First-principles data

| formula | space group | system | functional | remark | result |
|---|---|---|---|---|---|
| monoclinic HfO2 | - | substitutional Mg impurity at the Hf site (Mg_Hf), charge -1, spin 1/2, about C1 symmetry, nucleus: Mg with 6 O at 2.02 to 2.25 Å, part of the defect, 2.17 Å from the atom with the most spin | r2SCAN on HSE06 geometries | this charge is never the stable one; the isotropic part lacks core polarization | A_iso(²⁵Mg) 1.96 MHz; anisotropic ²⁵Mg hyperfine coupling constant b (A∥ = a + 2b) -0.19 MHz |
| N_O in amorphous In-Ga oxide (In:Ga = 1:1) | - | - | r2SCAN meta-GGA | a learned potential made the glass; not checked against measurements, and a related check on crystals missed | σ(ΔE_rxn) over sites for filling V_O from ½N2 (q = 0 → -1, EF = EC) 0.53 eV; σ(ΔE_rxn) over sites for filling V_O from ½N2 (q = +2 → -1, EF = EC) 0.95 eV |
| methylated amorphous SiO2 as a model for SiOCH, with 2.8 Si–CH3 nm⁻² and 1.4 OH nm⁻² | - | reaction Ru(tmm)(CO)3 → Ru(tmm)(CO)2* + CO (Ru(tmm)(CO)3 = tricarbonyl(trimethylenemethane)ruthenium) at a full inhibitor layer of octylphosphonic acid (bound by OctPO3H2 + OH* → PC8H18O3* + H2O; 0.7 per nm²), supercell area of 1.45 nm² | optB88-vdW//r2SCAN+rVV10 | not checked against measurements; a spectator ligand has slipped on or left its metal; from a constrained structure, not a true saddle; one patch of a glass that a learned potential made; the constraint may raise the top; the slab may have a lower form; the true top may be higher | transition-state energy referenced to the reactants at infinite separation 1.43 eV; ETS − EIS, with the adsorbed state as initial state (IS) 2.31 eV; change in transition-state energy due to the inhibitor (inhibited − uninhibited, most favorable site on each) 0.48 eV |
| Ru | Fm-3m | W on Ru's site at the coherent twin boundary on (111) | r2SCAN meta-GGA | - | Q_Bader(W), site nearest the fault plane 0.93 e; d_min(W–X) at the site nearest the fault plane, X = any neighboring atom 2.659 Å; Bader charge on W in the bulk-like region far from the fault 0.89 e; nearest-neighbor distance of W far from the fault 2.688 Å; V_rel (far from the fault) 2.4 Å3 |
| gas-phase dissociative electron attachment e⁻ + i-C3F7 → CF3CCF3 + F⁻ | - | parent molecule: heptafluoroisopropyl radical | ωB97M-V//ωB97X-D3(BJ) | not checked against measurements | thermodynamic threshold energy at 0 K 1.85 eV |
| Cu (111), bare | - | RuO4 adsorbed on a full inhibitor layer of butanethiol (bound by BuSH → C4H9S* + ½ H2; 6.1 per nm²), 10 Pa gas pressure, 1.48 nm² cell | transition-state theory on rev-vdW-DF2//r2SCAN+rVV10 | not checked against measurements; the adsorbed precursor is ionized, so this holds only at about one per cell; with estimated vibrations | log₁₀ of the equilibrium fractional surface coverage of the undissociated molecule at 250 °C, reactions excluded -4.5 |
| amorphous Ga-Zn oxide (Ga:Zn = 1:5) | - | O atom (neighbours Ga at 1.88 Å (which has 4 O), Zn at 1.96 Å (4 O), Zn at 2.09 Å (4 O), Zn at 2.18 Å (4 O); 2.66 Å from the defect) at an O vacancy (charge +2; the missing O was bonded to 1 Ga and 2 Zn; nearest metals Zn at 2.3 Å, Zn at 2.6 Å, Zn at 2.7 Å, Zn at 2.7 Å and Ga at 3.1 Å) | r2SCAN meta-GGA | not checked against measurements; a learned potential made the glass; includes a lasting rearrangement of the glass; without the cell's charged background, about 0.2 eV higher per unit of positive charge; with the core hole its sign may differ | O 1s binding energy shift in the initial-state approximation, relative to the O mean in the pristine film 0.35 eV; initial-state oxygen 1s core-electron binding energy minus that of the same atom without the defect 0.72 eV |
| amorphous Ga-Zn oxide (Ga:Zn = 1:1) | - | Zn atom (neighbours O at 1.95, 2.00, 2.07 and 2.14 Å; nearest metal Ga at 2.98 Å; 4.01 Å from the defect) at an O vacancy (charge +1; the missing O was bonded to 2 Ga and 1 Zn; nearest metals Ga at 1.5 Å, Ga at 2.0 Å, Zn at 2.1 Å, Ga at 3.3 Å and Ga at 3.4 Å) | r2SCAN meta-GGA | not checked against measurements; a learned potential made the glass; the isotropic part lacks core polarization; this form is never the stable one in HSE06 | A_iso(⁶⁷Zn) 11.4 MHz; smallest-magnitude principal value of the ⁶⁷Zn hyperfine tensor 10.7 MHz; ⁶⁷Zn hyperfine principal value (intermediate in magnitude) 10.9 MHz; principal ⁶⁷Zn HFCC (largest in magnitude) 12.7 MHz |
| low-density a-InGaZnO4 (ρ = 4.75 g/cm³) | - | Ga atom (with a share of the trapped electrons; neighbours O at 1.89, 1.90 and 1.91 Å; nearest metal Zn at 2.49 Å; 3.44 Å from the defect) at interstitial H (charge -1; as a hydroxyl; nearest metals In at 2.5 Å, Zn at 2.6 Å, In at 2.8 Å, Zn at 2.8 Å and Zn at 2.8 Å) | r2SCAN meta-GGA | such values missed their lab check; a learned potential made the glass; metals trap two of the electrons, and in HSE06 such forms are almost never as stable as charge +1; includes a lasting rearrangement of the glass | ⁷¹Ga quadrupole coupling constant (C_Q) 24.7 MHz; η (EFG) 0.39 |
| isolated neutral Zn–As atom pair | - | lowest electronic state obtained, classical binary collision, repulsive part of the potential only, energy in the centre-of-mass frame | scalar-relativistic LDA | not checked against measurements | momentum-transfer cross section at 100 eV 3.63 Å²; momentum-transfer cross section at 300 eV 2.32 Å²; momentum-transfer cross section at 1000 eV 1.29 Å²; momentum-transfer cross section at 3000 eV 0.660 Å² |
| a C dangling bond (backed by three Si, a C adatom over a second-layer C) near the interface of nitrided SiO2 on the polar faces of 4H-SiC | - | 0.5 Å into the amorphous SiO2 from interface 1, the Si face, (0001), of 4H-SiC against nitrided SiO2, total charge 0, reaction: C• + H2 → C-H + H | r2SCAN meta-GGA | one path at one site in one model; only H's modes are counted; the same calculation in HSE06 missed its lab check | zero-point energy correction to the forward activation energy, with hydrogen -0.063 eV; ZPE correction to Ea,fwd with D in place of H -0.045 eV; ZPE correction to the reverse activation energy (H) -0.057 eV; ΔE_ZPE,rev (D) -0.040 eV; zero-point energy of the products minus that of the reactants, with hydrogen -0.006 eV; ΔZPE of reaction for D -0.004 eV |
| As in place of one Mo atom 1.5 Å below the Si-terminated Mo3Si(110) surface | - | As relaxes off the site | r2SCAN+rVV10 on rescaled rev-vdW-DF2 geometries | the same calculation in rev-vdW-DF2 missed its lab check on pure metals | formation energy of substitutional As at the Mo site relative to AsH3(g) − 3/2 H2(g) and Mo(s) -0.01 eV; energy of segregation from the corresponding site 4.1 Å deep to this site (negative if favorable) -1.33 eV |
| surface dissociation of SiO* to O* + Si* on Mo(110) precovered by silicon (16.9 atoms nm⁻²) | - | A = 1.12 nm² | RPBE//rev-vdW-DF2 | the barrier may be too high, as the path starts above the reactants' lowest state | barrier height from the adsorbed reactant to the transition state 0.64 eV; ETS relative to the gas-phase reactant -0.81 eV; TS energy shift, covered minus clean surface, gas-referenced 1.77 eV |
| gaseous RuOF4 | - | - | r2SCAN-D4//ωB97X-D3(BJ) | - | relative energy of the triplet state (singlet taken as zero) 12.0 kJ mol⁻¹ |
| Si4O5N2 in the amorphous state | - | one Ar atom, bottleneck geometry for a single cell: centre to nearest atom of the empty glass 2.15 Å, ring composition 7 Si, 3 N and 4 O, shortest guest–glass separation Ar···O 2.57 Å | transition-state theory on r2SCAN+rVV10 | not checked against measurements; a learned potential made the glass; uncertain by an order of magnitude or more; a real film may be far more permeable | base-10 logarithm of the gas permeability of that cell in mol/(m·s·Pa) at 25 °C in the dilute limit -37.4; base-10 logarithm of the gas permeability of that cell in mol/(m·s·Pa) at 200 °C in the dilute limit -28.8; base-10 logarithm of the gas permeability of that cell in mol/(m·s·Pa) at 400 °C in the dilute limit -24.5; base-10 logarithm of the gas permeability of that cell in mol/(m·s·Pa) at 900 °C in the dilute limit -20.1 |
| H at the Σ11 (113)[1-10] symmetric tilt grain boundary in fcc Ir | - | 1.17 solute atoms per nm² | r2SCAN meta-GGA | this method missed its lab check | segregation energy at the most stable site, relative to the most stable site in bulk Ir (negative = bound) -0.43 eV |